{"formula": "intergranular diffusion of O along the Σ5 (310)[001] symmetrical tilt boundary in fcc Ir", "xc": "RPBE", "remark": "the same calculation in r2SCAN missed its lab check", "[001] diffusion activation energy, migration plus any defect formation [eV]": 1.35, "[1-30] diffusion activation energy, migration plus any defect formation [eV]": 0.93, "change in diffusion activation energy from bulk to boundary (direction of lowest activation energy) [eV]": -1.70, "difference between grain-boundary and bulk activation energies plus segregation energy (lowest-barrier direction) [eV]": -3.11}
{"formula": "Ir diffusion in bulk Rh", "xc": "RPBE", "remark": "the same calculation in r2SCAN missed its lab check", "activation enthalpy of diffusion, including any defect formation enthalpy [eV]": 3.78}
{"formula": "boundary diffusion of F along the commensurate (coincidence) Rh(111)/3C-SiC(111) interface, Si termination", "case": "4:3 surface unit cells, twist angle 30°, in-plane strain in SiC of 0.7% and 0.7%", "xc": "r²SCAN", "remark": "this method missed its lab check; an idealized interface", "[-101] diffusion activation energy, migration plus any defect formation [eV]": 2.34, "[1-21] diffusion activation energy, migration plus any defect formation [eV]": 2.34, "change in diffusion activation energy from bulk to boundary (direction of lowest activation energy) [eV]": -0.12, "difference between grain-boundary and bulk activation energies plus segregation energy (lowest-barrier direction) [eV]": -2.41}
{"formula": "Pt migration along the Ti-terminated Rh(111)/TiN(111) coincidence interface", "case": "16:13 surface unit cells, twist angle 13.9°, in-plane strain in TiN of -0.4% and -0.4%", "xc": "r²SCAN", "remark": "this method missed its lab check; an idealized interface; metastable, as the host can rebuild around the defect", "[-101] diffusion activation energy, migration plus any defect formation [eV]": 3.24, "[1-21] diffusion activation energy, migration plus any defect formation [eV]": 3.24, "change in diffusion activation energy from bulk to boundary (direction of lowest activation energy) [eV]": -0.36, "difference between grain-boundary and bulk activation energies plus segregation energy (lowest-barrier direction) [eV]": -0.68}
{"formula": "Si diffusion along the coincidence interface of Ir(111) with Si-terminated 3C-SiC(111)", "case": "matched at 4:3 surface cells, rotated by 30°, SiC strained by 1.9% and 1.9%", "xc": "r²SCAN", "remark": "this method missed its lab check; an idealized interface", "[-101] diffusion activation energy, migration plus any defect formation [eV]": 3.19, "[1-21] diffusion activation energy, migration plus any defect formation [eV]": 3.19, "change in diffusion activation energy from bulk to boundary (direction of lowest activation energy) [eV]": -0.03, "difference between grain-boundary and bulk activation energies plus segregation energy (lowest-barrier direction) [eV]": -0.71}
{"formula": "Ru diffusion along the Σ3(112)[1-10] symmetric tilt GB in fcc Cu", "xc": "r²SCAN", "remark": "this method missed its lab check", "[1-10] diffusion activation energy, migration plus any defect formation [eV]": 1.48, "[11-1] diffusion activation energy, migration plus any defect formation [eV]": 1.81}
{"formula": "oxygen diffusion along the CSL heterointerface of Ir(111) and N-terminated TaN(0001) in the WC structure", "case": "16:13 surface unit cells, twist angle 13.9°, in-plane strain in TaN of 2.7% and 2.7%", "xc": "RPBE", "remark": "the same calculation in r2SCAN missed its lab check; an idealized interface; metastable, as the host can rebuild around the defect; some host atoms leave their sites in the lowest form", "[-101] diffusion activation energy, migration plus any defect formation [eV]": 1.66, "[1-21] diffusion activation energy, migration plus any defect formation [eV]": 1.66, "change in diffusion activation energy from bulk to boundary (direction of lowest activation energy) [eV]": -0.97, "difference between grain-boundary and bulk activation energies plus segregation energy (lowest-barrier direction) [eV]": -3.26}
{"formula": "C diffusion along the Σ11 (332)[1-10] symmetric tilt grain boundary in bcc Mo", "xc": "RPBE", "remark": "the same calculation in r2SCAN missed its lab check", "[1-10] diffusion activation energy, migration plus any defect formation [eV]": 2.03, "[11-3] diffusion activation energy, migration plus any defect formation [eV]": 1.18, "change in diffusion activation energy from bulk to boundary (direction of lowest activation energy) [eV]": -0.06, "difference between grain-boundary and bulk activation energies plus segregation energy (lowest-barrier direction) [eV]": -2.04}
{"formula": "Zr diffusion along the coincidence interface of Rh(111) with O-terminated α-quartz SiO2(0001)", "case": "matched at 13:4 surface cells, rotated by 13.9°, SiO2 strained by -1.5% and -1.5%", "xc": "RPBE", "remark": "the same calculation in r2SCAN missed its lab check; an idealized interface; metastable, as the host can rebuild around the defect", "[-101] diffusion activation energy, migration plus any defect formation [eV]": 2.95, "[1-21] diffusion activation energy, migration plus any defect formation [eV]": 2.95, "change in diffusion activation energy from bulk to boundary (direction of lowest activation energy) [eV]": -0.27, "difference between grain-boundary and bulk activation energies plus segregation energy (lowest-barrier direction) [eV]": -3.72}
{"formula": "Si diffusion along the Σ19 (116)[1-10] symmetric tilt grain boundary in bcc W", "xc": "PBEsol", "remark": "the same calculation in r2SCAN missed its lab check", "[1-10] diffusion activation energy, migration plus any defect formation [eV]": 1.60, "[33-1] diffusion activation energy, migration plus any defect formation [eV]": 4.56}
{"formula": "Ag diffusion along the coincidence interface of Cu(111) with Ta-terminated WC-type TaN(0001)", "case": "matched at 4:3 surface cells, rotated by 30°, TaN strained by -0.6% and -0.6%", "xc": "PBEsol", "remark": "the same calculation in r2SCAN missed its lab check; an idealized interface", "[-101] diffusion activation energy, migration plus any defect formation [eV]": 1.22, "[1-21] diffusion activation energy, migration plus any defect formation [eV]": 1.22, "change in diffusion activation energy from bulk to boundary (direction of lowest activation energy) [eV]": -0.70, "difference between grain-boundary and bulk activation energies plus segregation energy (lowest-barrier direction) [eV]": -0.73}
{"formula": "Ag diffusion along the coincidence interface of Cu(111) with C-terminated 3C-SiC(-1-1-1)", "case": "matched at 13:9 surface cells, rotated by 13.9°, SiC strained by -1.4% and -1.4%", "xc": "RPBE", "remark": "the same calculation in r2SCAN missed its lab check; an idealized interface", "[-101] diffusion activation energy, migration plus any defect formation [eV]": 1.05, "[1-21] diffusion activation energy, migration plus any defect formation [eV]": 1.05, "change in diffusion activation energy from bulk to boundary (direction of lowest activation energy) [eV]": -0.51, "difference between grain-boundary and bulk activation energies plus segregation energy (lowest-barrier direction) [eV]": -0.60}
{"formula": "Re diffusion along the symmetric tilt grain boundary of hcp Ru with boundary plane (11-21) and tilt axis [1-100]", "xc": "RPBE", "remark": "the same calculation in r2SCAN missed its lab check", "[1-100] diffusion activation energy, migration plus any defect formation [eV]": 3.16, "[11-2-6] diffusion activation energy, migration plus any defect formation [eV]": 3.20, "change in diffusion activation energy from bulk to boundary (direction of lowest activation energy) [eV]": -1.79, "difference between grain-boundary and bulk activation energies plus segregation energy (lowest-barrier direction) [eV]": -1.83}
{"formula": "volume diffusion of N in fcc Ag", "xc": "r²SCAN", "remark": "this method missed its lab check", "activation enthalpy of diffusion, including any defect formation enthalpy [eV]": 0.63}
{"formula": "W diffusion along the coincidence interface of Ru(0001) with N-terminated TiN(111)", "case": "matched at 16:13 surface cells, rotated by 13.9°, TiN strained by 0.3% and 0.3%", "xc": "r²SCAN", "remark": "this method missed its lab check; an idealized interface", "[2-1-10] diffusion activation energy, migration plus any defect formation [eV]": 3.48, "[01-10] diffusion activation energy, migration plus any defect formation [eV]": 3.48, "change in diffusion activation energy from bulk to boundary (direction of lowest activation energy) [eV]": -1.79, "difference between grain-boundary and bulk activation energies plus segregation energy (lowest-barrier direction) [eV]": -2.66}
{"formula": "O diffusion along the coincidence interface of Cu(111) with N-terminated wurtzite AlN(000-1)", "case": "matched at 13:9 surface cells, rotated by 13.9°, AlN strained by -2.2% and -2.2%", "xc": "PBEsol", "remark": "the same calculation in r2SCAN missed its lab check; an idealized interface; some host atoms leave their sites in the lowest form; the cell's two interfaces act on each other across the thin layer", "[-101] diffusion activation energy, migration plus any defect formation [eV]": 0.41, "[1-21] diffusion activation energy, migration plus any defect formation [eV]": 0.41, "change in diffusion activation energy from bulk to boundary (direction of lowest activation energy) [eV]": -0.16, "difference between grain-boundary and bulk activation energies plus segregation energy (lowest-barrier direction) [eV]": -1.22}